{"compound": "Al at the Σ9 (221)[1-10] symmetric tilt grain boundary in fcc Rh", "system": "occupying Rh lattice sites, 2.31 solutes per nm²", "method": "r2SCAN + Landauer transport", "remark": "this method missed its lab check on pure metals' clean boundaries; may not be converged", "specific resistance added to the clean boundary's [fΩ m²]": 0.123, "specific resistance [fΩ m²]": 0.527, "mean electron reflection probability [%]": 54.3, "Landauer conductance per area [×10¹⁵ S/m²]": 1.030}
{"compound": "solute nitrogen at the asymmetric (10 -6 -4 1)/(8 -6 -2 -9) interface between two hcp ruthenium grains misoriented by 70°", "system": "lowest-energy configuration from the search, coverage 3.97 nm⁻²", "method": "LAK + Landauer transport", "remark": "the same calculation in r2SCAN missed its lab check on pure metals' clean boundaries; the solute changed the boundary's structure; a lower structure may exist", "specific resistance added to the clean boundary's [fΩ m²]": 0.089, "specific resistance [fΩ m²]": 0.854, "mean electron reflection probability (incident from the (10 -6 -4 1) grain) [%]": 54.7, "mean electron reflection probability (incident from the (8 -6 -2 -9) grain) [%]": 60.2, "Landauer conductance per area [×10¹⁵ S/m²]": 0.6723}
{"compound": "Ti solute at the Σ5 (310)[001] STGB in bcc Mo", "system": "occupying Mo lattice sites, 3.19 solutes per nm²", "method": "r2SCAN + Landauer transport", "remark": "this method missed its lab check on pure metals' clean boundaries; the solute hardly binds there; the solute's site lies off the boundary plane; may not be converged", "specific resistance added to the clean boundary's [fΩ m²]": 0.127, "specific resistance [fΩ m²]": 0.796, "mean electron reflection probability [%]": 49.4, "Landauer conductance per area [×10¹⁵ S/m²]": 0.6209}
{"compound": "Cl at the Σ11 (113)[1-10] symmetric tilt grain boundary in fcc Ir", "system": "substituting for Ir, 8.16 solute atoms per nm²", "method": "PBEsol + spin-orbit coupling + Landauer transport", "remark": "the same calculation in r2SCAN missed its lab check on pure metals' clean boundaries; the solute changed the boundary's structure; the solute may have parted the grains; may not be converged", "specific resistance added to the clean boundary's [fΩ m²]": 0.838, "specific resistance [fΩ m²]": 1.17, "mean electron reflection probability [%]": 69.3, "Landauer conductance per area [×10¹⁵ S/m²]": 0.5945}
{"compound": "substitutional P on Ni sites at the Σ3 (112)[1-10] STGB in CsCl-structured NiAl", "system": "solute coverage of 4.98 nm⁻²", "method": "PBEsol + Landauer transport", "remark": "the same calculation in r2SCAN missed its lab check on pure metals' clean boundaries; the solute changed the boundary's structure; may not be converged", "specific resistance added to the clean boundary's [fΩ m²]": 0.925, "specific resistance [fΩ m²]": 1.21, "mean electron reflection probability [%]": 55.9, "Landauer conductance per area [×10¹⁵ S/m²]": 0.4633}
{"compound": "substitutional P on Ru sites at the Σ3 (112)[1-10] STGB in CsCl-structured RuAl", "system": "solute coverage of 2.29 nm⁻²", "method": "PBEsol + Landauer transport", "remark": "the same calculation in r2SCAN missed its lab check on pure metals' clean boundaries; the solute changed the boundary's structure; may not be converged", "specific resistance added to the clean boundary's [fΩ m²]": 0.631, "specific resistance [fΩ m²]": 1.25, "mean electron reflection probability [%]": 63.2, "Landauer conductance per area [×10¹⁵ S/m²]": 0.5038}
{"compound": "Al at the Σ7 (111) twist grain boundary in fcc Cu", "system": "occupying Cu lattice sites, 0.86 solutes per nm²", "method": "LAK + Landauer transport", "remark": "the same calculation in r2SCAN missed its lab check on pure metals' clean boundaries; the solute changed the boundary's structure; may not be converged", "specific resistance added to the clean boundary's [fΩ m²]": -0.005, "specific resistance [fΩ m²]": 0.0995, "mean electron reflection probability [%]": 9.99, "Landauer conductance per area [×10¹⁵ S/m²]": 1.004}
{"compound": "Cl substituting for Al at the (211) twin boundary in θ-CuAl2", "system": "1.36 solute atoms per nm²", "method": "r2SCAN + Landauer transport", "remark": "this method missed its lab check on pure metals' clean boundaries; may include another fault beside the boundary; may not be converged", "specific resistance added to the clean boundary's [fΩ m²]": 0.077, "specific resistance [fΩ m²]": 0.991, "mean electron reflection probability [%]": 48.5, "Landauer conductance per area [×10¹⁵ S/m²]": 0.4899}
{"compound": "Al-substituted (112)[1-10] STGB (Si site) of C11b MoSi2", "system": "solute coverage of 4.89 nm⁻²", "method": "PBEsol + Landauer transport", "remark": "the same calculation in r2SCAN missed its lab check on pure metals' clean boundaries; may not be converged; sensitive to the cell, as the crystal has few channels", "specific resistance added to the clean boundary's [fΩ m²]": 33.6, "specific resistance [fΩ m²]": 47.3, "mean electron reflection probability [%]": 87.2, "Landauer conductance per area [×10¹⁵ S/m²]": 0.01845}